At the scalar-relativistic r2SCAN level, the He + Al system (two neutral atoms in free space) (unrestricted formalism, lowest electronic state obtained) shows a ⟨S²⟩ at 2 Å of 0.77, a ⟨S²⟩ at 2.2 Å of 0.76, a ⟨S²⟩ at 2.4 Å of 0.76, a ⟨S²⟩ at 2.6 Å of 0.76 and a ⟨S²⟩ at 2.8 Å of 0.76.
At the r2SCAN+rVV10//rev-vdW-DF2 level, the reaction 3 Rh(CH2CHCH2)3(g) + 4 SiH3CH3(g) → Rh3Si4(s) + 31/3 CH3CHCH2(g) + 7/2 H2(g) (remark: this method missed its lab check, putting depositions too far uphill) shows a ΔE_elec of reaction of -8.66 eV, a Gibbs reaction energy at 200 °C, all gases at 1 bar each of -13.65 eV, a Gibbs reaction energy at 300 °C, all gases at 1 bar each of -14.71 eV and a Gibbs reaction energy at 400 °C, all gases at 1 bar each of -15.75 eV.
At the r2SCAN-D4//ωB97X-D3(BJ) level, the gas-phase dissociation Mo(CO)(CNMe) → Mo(CNMe) + CO (CNMe: methyl isocyanide) (remark: not checked against measurements; a ground state's spin is unsure) shows a bond strength (BDE, 0 K) of 1.72 eV.
According to r2SCAN+rVV10, a short-circuited capacitor of orthorhombic Pca2_1 HfO2(001) with TaN(001) electrodes (film thickness 8 cation planes, misfit strain taken up by rock-salt TaN, sharp interfaces, no domain walls, P measured from cubic fluorite) (remark: not checked against measurements) has an avg. out-of-plane polar cation–anion offset (bulk) of 0.29 Å.
At the RPBE//rev-vdW-DF2 level, SiCl2CH3 on Ni-terminated δ-Ni2Si(100), indexed with b < a < c (remark: the same calculation in rev-vdW-DF2 missed its lab check) shows an E_f (vs. CH4(g), SiH4(g), HCl(g), H2(g)) of -1.77 eV.
At the PBE0-D3(BJ)/SMD//B3LYP-D4 with no outer waters level, the aqueous conversion of [VO2(H2PO4)(OH)]⁻ (tetrahedral, singlet, ligand bound by 1 phosphoryl O, protonated at phosphoryl O ×2) to [VO(HPO4)(OH)2]⁻ (square pyramidal, singlet, ligand bound by 2 phosphoryl O, protonated at phosphoryl O) (balanced by liquid water; ligand, in any protonation state: phosphate) (remark: not checked against measurements) shows a standard Gibbs free energy change at 25 °C of 13.5 kJ/mol.
At the RPBE on r2SCAN+rVV10 geometries level, one Rh adatom on 4% biaxially tensile-strained free-standing monolayer 1H-MoS2 with two S vacancies, one on each face, as near as they can be (remark: the same calculation in r2SCAN+rVV10 missed its lab check; may not be converged) shows a relative energy of the permeation transition state (reference: isolated atom) of -3.54 eV and a ΔE_TS for passing through the sheet (ref. adatom on pristine sheet) of -0.93 eV.
According to DD-PBE0 on HSE06 geometries, a P–F defect pair (P_Si–F_O) in α-quartz SiO2 in P3221 (charge +1, spin 1/2, about C1 symmetry, nucleus: O with 1 P at 1.55 Å and 1 Si at 1.68 Å, 1.55 Å from the atom with the most spin) (remark: this charge is never the stable one) has a ¹⁷O isotropic hyperfine coupling constant of -40.4 MHz, a ¹⁷O dipolar hyperfine coupling T (A∥ = a_iso + 2T) of -19.9 MHz, an electric quadrupole interaction constant eQV_zz/h of O-17 of -6.86 MHz and a local spin population from Voronoi analysis of 0.103 electrons.
According to ωB97M-V//ωB97X-D3(BJ), gaseous TeH(NEtMe) (name: (ethylmethylamido)hydridotellurium) (remark: not checked against measurements; the ion is at best metastable) has an adiabatic ionisation potential (AIP) of 7.41 eV.
At the B2GP-PLYP-D3(BJ)//ωB97X-D3(BJ) level, the gas-phase ion-pair dissociation e⁻ + Ti(SiCl3)Cl3 → Ti(SiCl3)Cl2⁺ + Cl⁻ + e⁻ (remark: not checked against measurements; a ground state's spin is unsure) shows a 0 K thermochemical limit for the reaction of 8.09 eV.
At the transition-state theory on r2SCAN+rVV10 (no better than guessing on published processes) level, the initial uptake of tricarbonyl(trimethylenemethane)ruthenium after the inhibitor trimethoxy(propyl)silane (100 Pa; a full layer wherever it stays) on bare Ru(0001) against SiOCH (modelled by methylated amorphous SiO2 with 2.8 Si-CH3 and 1.4 OH per nm²) (precursor pressure of 10 Pa) (remark: this method missed its lab check on sticking probabilities; first steps on ideal surfaces, not a film's selectivity; one patch of a glass that a learned potential made; the limits are for a further step that takes 1 s or no time; the slab may have a lower form; this approach missed its lab check on selectivity; uptake on Ru(0001) may be too high; uptake on SiOCH may be too low) shows a lower bound on the orders of magnitude by which uptake is faster on Ru(0001) than on SiOCH at 250 °C of 3.6, a lower bound on the orders of magnitude by which uptake is faster on Ru(0001) than on SiOCH at 350 °C of 2.9, an upper bound for the uptake rate on Ru(0001) relative to that on SiOCH, as log10, at 250 °C of 4.9 and an upper bound for the uptake rate on Ru(0001) relative to that on SiOCH, as log10, at 350 °C of 6.2.
At the a mean-field microkinetic model on rev-vdW-DF2 (worse than guessing on published processes) level, thermal atomic layer deposition of rhodium on Rh(111) from rhodium acetylacetonate (Rh(acac)3) and HCOOH (doses: 10 Pa for 2 s then 100 Pa for 10 s, with 5 s purges, acac: acetylacetonate) (remark: this model missed its lab check; the model has no sink for the precursor's carbon, so any that stays limits growth; self-limited growth, with solid C favoured) shows a net per-cycle Rh growth at 400 °C of 0.58 atoms/nm².
According to rev-vdW-DF2, solid Ru(C6H8)(C6H6) (C6H8 has SMILES C1=CCCC=C1) (crystallizing as discrete molecules in P212121, with Z = 4 for the primitive cell) (remark: this method missed its lab check on differences between like compounds; this functional's sublimation energies depend on the pseudopotentials) has a sublimation energy excluding zero-point and thermal contributions of 100.9 kJ/mol, a Δ_subH at 298 K of 94.9 kJ/mol, an energy required to separate the crystal into isolated molecules frozen at their crystal geometry of 101.6 kJ/mol and a ΔE_relax (isolated molecule, crystal geometry → optimized geometry) of -0.7 kJ/mol.
At the HSE06 ΔSCF on r2SCAN geometries level, an O atom (neighbours Zn at 1.94 Å (which has 3 O), Zn at 2.03 Å (4 O), Zn at 2.04 Å (4 O), In at 2.10 Å (5 O); 1.7 Å from the defect) at an O vacancy (charge +2; the missing O was bonded to 1 In and 3 Zn; nearest metals Zn at 2.0 Å, Zn at 2.2 Å, Zn at 2.5 Å, In at 2.6 Å and Zn at 3.4 Å) in amorphous In-Zn-O with In:Zn = 1:1 (remark: not checked against measurements; a learned potential made the glass; without the cell's charged background, about 0.2 eV higher per unit of positive charge) shows a ΔE_B(O 1s) with respect to the pristine-film O average of 1.30 eV.
According to r2SCAN+rVV10, a PbTiO3(001) thin-film capacitor (polar tetragonal P4mm phase) with Rh-terminated RhAl(001) electrodes at zero bias (short circuit) (16 cation planes thick, ending in TiO2 below and PbO above, CsCl-type RhAl strained to fit the film, abrupt single-domain model, at the top electrode) (remark: this method missed its lab check; the electrode is strained by up to 7.8%; carriers spilled into the film in r2SCAN+rVV10, so barriers and fields reflect a pinned band edge, not the interface; includes any change in the interface's bonding) has an electron barrier change ΔΦ_n upon polarization switching (away from the electrode minus toward it) of 0.11 eV, a change in electron Schottky barrier height on polarization reversal, scaled to a thick film (P away from minus toward the electrode) of 0.12 eV and a λ_eff of the electrode/film interface of 0.006 Å.
At the r2SCAN level, a Zn atom (bonded to 5 O; 3.98 Å from the defect) at an O vacancy (charge 0; the missing O was bonded to 1 In, 1 Ga and 2 Zn; nearest metals Ga at 1.5 Å, In at 2.0 Å, Zn at 2.1 Å, Zn at 2.8 Å and Zn at 2.9 Å) in amorphous InGaZnO_x (In/Ga/Zn molar ratio 5/1/6) (remark: such values missed their lab check; a learned potential made the glass) shows a QCC C_Q for Zn-67 of 17.0 MHz and a quadrupole asymmetry parameter η of 0.35.
According to r2SCAN+rVV10, a surface W atom (bonded to 10 W, and to Cl of the adsorbate; level with the adsorbate-free surface's top heavy atom; one of 2 alike) beside reacted SiHCl3 (split into Cl2HSi (on W) and Cl (on W)) on W(110) (clean surface) (θ = 0.88 nm⁻²) (remark: other products may be lower) has a W-W bond length (min) of 2.67 Å, a max. W-W bond distance of 3.18 Å and a W(surface)-Cl(adsorbate) bond distance of 2.48 Å.
At the r2SCAN+rVV10 level, an N atom (in C3H10NSi; bonded to H and Si, and to Ta of the surface) of reacted SiMe3(NHSiMe3) (split into C3H10NSi (on Ta) and C3H9Si (on Ta)) on distorted cubic TaN(100) without adsorbates (θ = 0.65 nm⁻²) (remark: the thin slab distorts; the surface is metastable, as it has a lower form; other products may be lower) shows a nitrogen–hydrogen bond length of 1.02 Å, a nitrogen–silicon bond length of 1.72 Å, a N–Ta bond length to the surface of 2.02 Å and a height h above the top non-H atom of the adsorbate-free slab of 1.6 Å.
According to PBEsol on r2SCAN+rVV10 geometries, an isolated slab with 2 metal-atom layers built from bulk antipolar Pbca ZrO2 in the (010) orientation (indexed with a = 10.1 Å, b = 5.3 Å, c = 5.1 Å, no adsorbates) (remark: not checked against measurements) has an energy of the parent bulk crystal relative to the bulk monoclinic (P21/c) phase of 41.0 meV per cation.
At the r2SCAN on HSE06 geometries level, a P–P defect pair (P_Si–P_Si) in beta-Si3N4 (charge +1, spin 1/2, about C1 symmetry, nucleus: N with 2 P at 1.58 to 2.08 Å and 1 Si at 1.73 Å, 2.08 Å from the atom with the most spin) (remark: this charge is never the stable one) shows a ¹⁴N nuclear quadrupole coupling constant of -2.72 MHz and a local spin population from Voronoi analysis of 0.205 electrons.
At the LDA level, Ga-substituted wurtzite Al0.75Sc0.25N (8.33% cation-site substitution) ((0001) film, -3% epitaxial strain, one Al32Sc12Ga4N48 SQS supercell) (remark: the same calculation in r2SCAN+rVV10 missed its lab check) shows a thickness coupling coefficient kt² of 5.9 %.
According to RPBE//r2SCAN+rVV10, the etch step (*Si)(*SiH)2Si(OH) + HF(g) → (*Si)(*SiH)SiF(OH) + *SiH2 (HF breaking the Si-Si chain bond) on slab of Si(110) whose top-layer atoms are each capped with one H (A_cell = 1.25 nm²) (remark: not checked against measurements) has an initial-state adsorption energy E_ad (negative for binding) of -0.22 eV and an energy of the product state with respect to the non-interacting reactants of 0.40 eV.
According to scalar-relativistic r2SCAN, an isolated pair of neutral Rh and Tl atoms (lowest electronic state found, the interaction energy over the bare nuclei's repulsion) (remark: not checked against measurements) has a screening function at an interatomic distance of 0.4 Å of 0.0622, a screening function at an interatomic distance of 0.45 Å of 0.0488, a screening function at an interatomic distance of 0.5 Å of 0.0389, a screening function at an interatomic distance of 0.6 Å of 0.0259, a screening function at an interatomic distance of 0.7 Å of 0.0174 and a screening function at an interatomic distance of 0.8 Å of 0.0117.
According to transition-state theory on CCSD(T)//PBE0-D3(BJ) with Lindemann falloff, the gas-phase reaction SiI3N(CH3)2 → CH3NCH2 + SiHI3 (remark: the same calculation in ωB97M-V missed its lab check on main-group rates) has a log10 k(T, p) in s⁻¹ for T = 300 °C, p = 100 Pa, bath gas N2 of -14.1.
According to r2SCAN, an O atom (bonded to 2 In and 2 Zn at 1.92 to 2.36 Å) in amorphous In-Zn-O with In:Zn = 2:1 (no defects, quench #2) (remark: such values missed their lab check; a learned potential made the glass) has a ¹⁷O C_Q of -2.66 MHz and a quadrupole asymmetry parameter η of 0.20.
At the r2SCAN level, an O atom (bonded to 2 In and 2 Zn; 3.80 Å from the defect) at an O vacancy holding one H (charge +1; as H on metal; the missing O was bonded to 2 In and 2 Zn; nearest metals Zn at 1.8 Å, Zn at 2.3 Å, In at 2.5 Å, In at 2.6 Å and Zn at 2.8 Å) in amorphous In-Zn-O with In:Zn = 1:3 (remark: such values missed their lab check; a learned potential made the glass) shows a ¹⁷O C_Q of 2.07 MHz and a quadrupole asymmetry parameter η of 0.34.
At the rev-vdW-DF2 level, the reaction between adsorbed NH3 and one fluorine adatom giving surface-bound NH2 and HF on the Si-terminated (011) face of MnP-structured RhSi (axes chosen so that b < a < c) (remark: not checked against measurements) shows a reaction energy E_rxn, non-interacting separate adsorbates of 1.56 eV.
According to LAK on r2SCAN geometries, a Zn atom (bonded to 5 O; 2.76 Å from the defect) at interstitial H (charge -1; as H on metal; nearest metals Zn at 1.7 Å, In at 1.8 Å, Zn at 2.8 Å, In at 2.8 Å and Ga at 2.9 Å) in amorphous InGaZnO4 (remark: such values missed their lab check; a learned potential made the glass; usually not the lowest form at this charge) has a QCC C_Q for Zn-67 of -11.9 MHz.
According to CCSD(T)//PBE0-D3(BJ), the gas-phase reaction MoO3 → MoO2 + O (remark: not checked against measurements; a large T1 diagnostic) has a bond-breaking enthalpy at 298 K of 571.8 kJ/mol.
At the PBEsol ΔSCF on r2SCAN+rVV10 geometries level, a Cl atom (bonded to Si, and to Ru of the surface) of intact adsorbed SiH3Cl on (2×2)-O_hcp/Ru(0001) at θ_O = 0.25 (θ = 0.99 nm⁻²) (remark: its lab check passed, but had no case like this; at best metastable, as a reacted form is lower) shows a Cl 2p3/2 binding energy (referenced to the Fermi level, calibrated to one measured line) of 199.91 eV.
According to optB88-vdW//rev-vdW-DF2, Cu(111): AlH3(N(CH3)3)* -> AlH2(N(CH3)3)* + H* (remark: this method puts whole depositions too far uphill) has a reaction energy E_rxn, non-interacting separate adsorbates of -0.09 eV.
At the CCSD(T)//ωB97X-D3(BJ) level, the gas-phase ion-pair formation e⁻ + SiH2(OEt) → SiH2⁻ + OEt⁺ (rearranged) + e⁻ (remark: not checked against measurements) shows a 0 K thermochemical limit for the reaction of 8.97 eV.